First-principles data

| formula | symmetry | case | functional | remark | result |
|---|---|---|---|---|---|
| HfO2 (monoclinic, (001) orientation) on SiO2 (amorphous) | - | O atom (bonded to 2 Si at 1.60 to 1.61 Å with an angle of 138°; 5.3 Å from the defect's centre; 4.5 Å into the amorphous SiO2 from the interface) at an O vacancy (charge 0; 2.0 Å into the amorphous SiO2 from the interface) in a stack | PBEsol ΔSCF on HSE06 geometries | atoms' shifts narrowly missed their lab check; one small model of the interface | core-level O 1s binding-energy shift (relative to the same atom without the defect) -0.12 eV; initial-state part of the O 1s shift (relative to the same atom without the defect) -0.11 eV; final-state (screening) part of the O 1s shift (relative to the same atom without the defect) -0.01 eV |
| elementary step SiH3CH3* → CH3* + SiH3* on the Si-terminated tetragonal MoSi2(112) slab bearing 8.1 Cl per nm² | - | A = 1.24 nm² | r2SCAN+rVV10//rev-vdW-DF2 | the same calculation in rev-vdW-DF2 missed its lab check on clean surfaces' barriers; the surface itself rearranges; the layer rearranges into a higher form than its reference, and a lower one may exist; the layer has a lower arrangement that the search missed; may include a further rebuilding of the surface | reverse activation barrier from the separately adsorbed products 1.57 eV |
| bixbyite In2O3 | - | Mg substitutional on In next to a Zr substitutional on In, charge +1, spin 1/2, on the In site with 6 O at a mean 2.18 Å and the In site with 6 O at a mean 2.19 Å, about C1 symmetry, nucleus: In with 6 O at 2.12 to 2.29 Å, 2.29 Å from the atom with the most spin | r2SCAN on HSE06 geometries | - | quadrupole coupling eQVzz/h of ¹¹⁵In 165 MHz; net spin on the atom (in its Voronoi cell) -0.005 electrons |
| the gas-phase protolysis RhClF5 + HCl → RhCl2F4 + HF | - | - | ωB97X-D3(BJ) | - | activation entropy at 298 K and 1 bar (from separated reactants, quartet path) -121.5 J/(mol K); zero-point contribution to the activation enthalpy (from separated reactants, quartet path) 9.2 kJ/mol |
| luzonite Ga3AlAs4 | P-43m | Hf on Ga's site, an ordered alloy, in the growth that favours it most, with chemical potentials relative to the elements of -1.46 eV for Hf and -0.06 eV for Ga | r2SCAN with HSE06 band edges | not checked against measurements | formation energy with Fermi level at valence band top (charge +1) 1.16 eV; formation energy with Fermi level at valence band top (charge 0) 2.49 eV; formation energy with Fermi level at valence band top (charge -1) 4.43 eV; formation energy with Fermi level in mid gap 2.00 eV |
| V_O+F near the SiO2/relaxed Si0.5Ge0.5(001) interface | - | 0.0 Å from interface 1 on the amorphous SiO2 side | r2SCAN | one site in one model; not checked against measurements | binding energy (positive if bound) relative to a free F atom (Fermi level at the VBM of Si0.5Ge0.5) 4.18 eV |
| beta-Ga2O3 | C2/m | Cd on Ga's site, octahedral Ga site, charge -1, no free-carrier scattering, averaged over directions | PBEsol (partly with r2SCAN force constants) + T-matrix and Boltzmann transport | the same calculation in r2SCAN missed its lab check on dopants that give free carriers; the defect's scattering is probably a little low | lattice thermal conductivity at 300 K (1e17 defects/cm³) 17.0 W/(m K); lattice thermal conductivity at 300 K (1e18 defects/cm³) 16.9 W/(m K); lattice thermal conductivity at 300 K (1e19 defects/cm³) 16.5 W/(m K); lattice thermal conductivity at 300 K (1e20 defects/cm³) 13.9 W/(m K); lattice thermal conductivity at 300 K (1e21 defects/cm³) 8.29 W/(m K) |
| perovskite cell of 8 SrTiO3 units with co-substitution of 4 Sr by Ba and 4 Ti by Zr | - | single stress-free SQS cell, P1, axes apc ≤ bpc ≤ cpc | r2SCAN+rVV10 | not checked against measurements; omits the quantum motion that keeps real SrTiO3 non-polar; includes local shifts around the defects | mean polar displacement of Ti along a 0.063 Å; mean polar displacement of Ti along b 0.069 Å; mean polar displacement of Ti along c 0.116 Å |
| tetragonal P42/nmc HfO2 with Sc and P substituting 3.12% and 3.12% of the cations, respectively | - | stress-free, Hf30ScPO64 SQS supercell, one configuration | r2SCAN+rVV10 | not checked against measurements; the cell is held, and may deform if free | mean optical permittivity 4.69 |
| amorphous indium gallium zinc oxide with an atomic ratio of In:Ga:Zn = 3:1:1 | - | In atom (with a share of the trapped electrons; neighbours O at 2.09, 2.12 and 2.22 Å; nearest metal Ga at 2.74 Å; 1.74 Å from the defect) at an O vacancy with one H 3.6 Å away (charge -1; as H on metal; the missing O was bonded to 3 In; the metals nearest to the vacant site are Ga at 1.7 Å, In at 1.7 Å, In at 2.3 Å, In at 3.1 Å and In at 3.1 Å) | HSE06 on r2SCAN geometries | such values missed their lab check, which had only other elements; a learned potential made the glass; it may ionize in a larger cell; metals trap two of the electrons, and in HSE06 such forms are almost never as stable as charge +1; the sign means little, as η is near 1 | quadrupole coupling C_Q of ¹¹⁵In 313 MHz; field-gradient asymmetry η 0.98 |
| indium zinc oxide (amorphous, 1 In per 3 Zn) | - | O atom (neighbours Zn at 1.94 Å (which has 4 O), Zn at 1.95 Å (4 O), Zn at 1.98 Å (4 O), Zn at 2.10 Å (4 O)), undefected host, quenched structure no. 6, broadening width 1 eV, energies corrected to reproduce the experimental peak in ZnO | r2SCAN with a full core hole | not checked against measurements; a learned potential made the glass | peak cross-section of the O K-edge absorption (1st of 2 peaks) 0.90 Mb; peak cross-section of the O K-edge absorption (2nd of 2 peaks) 1.07 Mb |
| SiO2 (amorphous, 4.1 surface F per nm²) | - | N atom (bonded to 2 H and C, and to Si of the surface) of intact adsorbed BuNH2, coverage = 0.69/nm2 | HSE06 ΔSCF on r2SCAN+rVV10 geometries | not checked against measurements; one small patch, and a learned potential made the glass; the surface is metastable, as it has a lower form | core-level N 1s binding-energy shift (relative to N bonded to 2 H and C in gaseous BuNH2) 2.59 eV |
| the reaction Al(CH3)3* → Al(CH3)2* + CH3* on Al-terminated γ-TiAl(110) precovered with 8.8 CH3 per nm² | - | 1.37 nm² cell | r2SCAN+rVV10//rev-vdW-DF2 | the same calculation in rev-vdW-DF2 missed its lab check on clean surfaces' barriers; the surface itself rearranges; an adsorbed state may be short-lived; it may split as it lands; the layer has a lower arrangement that the search missed; the saddle has no imaginary mode on a rigid slab; the layer rearranges into a higher form than its reference, and a lower one may exist; the search may have missed a lower arrangement of the layer; may include a further rebuilding of the surface; the layer is metastable; the slab's lower magnetic state isn't used | activation barrier from the adsorbed reactant 1.53 eV |
| bare (010) surface of NiSi (space group Pnma, b < a and b < c) | - | surface Si atom (bonded to 4 Ni and Si, and to Zn of the adsorbate; 0.1 Å below the adsorbate-free surface's top heavy atom) beside intact adsorbed ZnEt2, coverage = 0.44/nm2 | RPBE ΔSCF on r2SCAN+rVV10 geometries | its lab check passed, but had no case like this; the thin slab distorts; the surface is metastable, as it has a lower form; at best metastable, as a reacted form is lower | core-level Si 2p3/2 binding energy (from the Fermi level, calibrated to one measured line) 99.37 eV; core-level Si 2p3/2 binding-energy shift (relative to the substrate's own line) -0.30 eV |
| ordered inverse spinel SnZn2O4 | P4_122 | Cu substitutional on Sn | r2SCAN | this charge state isn't settled | distance from the Cu atom to its nearest neighbour, O (charge +1) 1.94 Å; displacement of the Cu atom from the lattice site (charge +1) 0.07 Å; distance from the Cu atom to its nearest neighbour, O (charge 0) 1.92 Å; displacement of the Cu atom from the lattice site (charge 0) 0.06 Å; distance from the Cu atom to its nearest neighbour, O (charge -1) 1.99 Å; displacement of the Cu atom from the lattice site (charge -1) 0.03 Å |
| CH3NH2 adsorbate on NiAl(100), Al-terminated | - | - | rev-vdW-DF2 | this method missed its lab check | adsorption energy (negative if bound) -1.48 eV; formation energy (against CH4(g), NH3(g) and H2(g)) -0.44 eV |
| wurtzite AlN | P6_3mc | Be substitutional on Al next to a Sc substitutional on Al, charge 0, spin 1/2, about C1 symmetry, nucleus: N with 4 Al at 1.89 to 1.90 Å, 2.88 Å from the atom with the most spin | HSE06 | - | isotropic ¹⁴N hyperfine coupling a 3.80 MHz; axial ¹⁴N hyperfine coupling b (A∥ = a + 2b) 2.53 MHz; quadrupole coupling eQVzz/h of ¹⁴N 0.20 MHz; field-gradient asymmetry η 0.54; net spin on the atom (in its Voronoi cell) 0.043 electrons; net s spin on the atom (in its PAW sphere) 0.002 electrons |
| (0001) surface of β-Si3N4 bearing 6.0 NH2 and 6.0 NH per square nanometer | - | band of the rock of NH2 bonded to Si (6 modes per cell) at the reacting site before the step N-H* + HfBr4 → N-HfBr3* + HBr, simulation cell of 1.5 nm² | rev-vdW-DF2 | such values missed their lab check in r2SCAN+rVV10 | harmonic wavenumber (intensity-weighted mean) 869 cm-1 |
| reaction Hf(CpH)(NH2)Cl* → Hf(CpH)Cl* + NH2* on Hf/N-terminated HfN(100) | - | - | RPBE//rev-vdW-DF2 | this method puts whole depositions too far uphill | reaction energy (each species adsorbed separately) 0.76 eV |
| single Al adatom at a close-packed step on vicinal Pt(100) | - | - | RPBE | the same calculation in r2SCAN+rVV10 missed its lab check on metal adatoms | adsorption energy at the step's foot, from the free atom (negative if bound) -5.469 eV |
| hexagonal La2O3 | P-3m1 | Pd interstitial, Δμi = 0 for all elements, relative to the elemental phases | HSE06 | a lower state may be missing; a hybrid suits this metal reservoir poorly; not checked against measurements | formation energy with Fermi level at valence band top (charge -2) 11.52 eV |
| Al2O3 on GaN(0001) | - | N atom (bonded to 1 H at 1.01 Å and 3 Ga at 1.94 to 2.02 Å; bonded to the added H; 1.5 Å into the GaN from the interface at the Ga face (0001) of GaN) at interstitial H (charge +1; 1.3 Å into the GaN from the interface at the Ga face (0001) of GaN) in a stack | PBEsol ΔSCF on HSE06 geometries | atoms' shifts narrowly missed their lab check; one small model of the interface; the glass has partly ordered | core-level N 1s binding-energy shift (relative to the same atom without the defect) 1.00 eV; initial-state part of the N 1s shift (relative to the same atom without the defect) 0.60 eV; final-state (screening) part of the N 1s shift (relative to the same atom without the defect) 0.40 eV |
| reaction Sc(Me-amd)3* → Sc(Me-amd)2* + Me-amd* on Al/Sc-terminated Al3Sc(111) | - | Me-amd: N,N'-dimethylacetamidinate | RPBE//rev-vdW-DF2 | - | energy of the transition state relative to the gas-phase reactant 0.38 eV |
| GaN(0001) covered with ¾ Cl per top-layer Ga | - | one impact of a neutral 5 eV H atom, perpendicular incidence, target point 0.1 Å from the highest Ga, line 1.78 Å from Cl lying 1.8 Å above the top and 1.85 Å from Cl lying 1.8 Å above the top, substrate at 0 K | r2SCAN molecular dynamics | not checked against measurements; one trajectory, not a mean | kinetic energy of the reflected H 4.59 eV; share of its energy that the reflected H keeps 91.8 %; exit angle of the reflected H (from the normal) 23 degrees; scattering angle of the reflected H (from its incident direction) 157 degrees |
| 4H-SiC | P63mc | Rh on C's site, 4H polytype, quasi-cubic (k) C site, charge -1, Rh relaxed off the site, no free-carrier scattering, averaged over directions | r2SCAN + T-matrix and Boltzmann transport | this method missed its lab check on dopants that give free carriers; the defect's scattering is probably a little low | lattice thermal conductivity at 300 K (1e17 defects/cm³) 423 W/(m K); lattice thermal conductivity at 300 K (1e18 defects/cm³) 391 W/(m K); lattice thermal conductivity at 300 K (1e19 defects/cm³) 292 W/(m K); lattice thermal conductivity at 300 K (1e20 defects/cm³) 143 W/(m K) |
| fourth transition state in the aqueous cleavage of the Si-N bond of Si(NH2)2(OH)-N(SiH3)2 (a cluster model of silicon nitride) by HF2⁻ with NH4⁺ | - | 3 further explicit waters, etchant at 1 mol/L, its parts already together, associative path; at this point: H transfer | B3LYP-D4/C-PCM | - | Si-N distance (bond to the leaving group) 1.843 Å; magnitude of the imaginary frequency 406 cm-1 |
| aqueous cleavage of the Si-H bond of SiH(NH2)2-H (a cluster model of hydrogen-rich nitride or polysilazane) by F⁻ | - | 3 added explicit waters, c(etchant) = 1 mol/L, along the associative path | ωB97M-V/SMD//B3LYP-D4 | this method missed its lab check; the change with temperature is unreliable | Gibbs energy barrier at 80 °C (largest rise from the reactants or any minimum reached first) 99.8 kJ/mol; log10 of the Eyring rate per bond in s⁻¹ (80 °C, 1 mol/L of etchant) -1.9 |
| Si2H6* → SiH3SiH2* + H* on Ir(111) with 2.5 Me-amd per nm² | - | 1.61 nm² cell, Me-amd: N,N'-dimethylacetamidinate | harmonic transition-state theory on RPBE//rev-vdW-DF2 | it may split as it lands; the saddle is mainly another motion than the bond's breaking; further bonds break past the saddle; the reactant is unbound in this method, so this means little | log10 of the forward rate constant in s⁻¹ (200 °C) 4.3; log10 of the forward rate constant in s⁻¹ (300 °C) 5.5; log10 of the forward rate constant in s⁻¹ (400 °C) 6.3 |
| gas-phase adduct of InCl3 with HBr preceding protonolysis to InBrCl2 and HCl | - | singlet spin state | r2SCAN-D4//ωB97X-D3(BJ) | not checked against measurements | enthalpy at 298 K relative to the separated reactants -34.6 kJ/mol |
| Ta2C | P-3m1 | Be interstitial migration | r2SCAN | - | Bader charge of Be (at the transition state) 0.91 e; magnetic moment of Be (at the transition state) 0 μB; relaxation volume (at the transition state) 9.5 Å³; shortest Be-C distance (at the transition state) 1.73 Å; shortest Be-Ta distance (at the transition state) 2.08 Å |
| amorphous C₉₆H₅₄ (a-C:H, [H] = 36 at.%) | - | reaction C-C + HBr → C-Br + H-C of one molecule with one C-C bond, attack on C bonded to 2 H and 2 C at one representative 1.58 Å bond, displacing C bonded to 1 H and 3 C at 101°, 106° and 113° to the breaking bond | r2SCAN on r2SCAN+rVV10 geometries | the same calculation in r2SCAN+rVV10 missed its lab check on reaction energies; the glass is a bond-switching model | reaction energy (from the free gas and the empty glass, negative if favourable) 0.26 eV |
| single-layer ZrS2 stacked on polar single-layer CuGaP2Se6 | - | √3×√3/1×1 supercell, twist angle 30°, polar layer strained to match, its polarization pointing toward ZrS2, which is on its Cu side | HSE06 on r2SCAN+rVV10 geometries | not checked against measurements | valence band offset (ZrS2's edge minus the polar layer's) -0.972 eV; valence band edge of ZrS2 relative to the vacuum below the polar layer -7.399 eV; conduction band offset (ZrS2's edge minus the polar layer's) -0.799 eV; conduction band edge of ZrS2 relative to the vacuum below the polar layer -5.371 eV |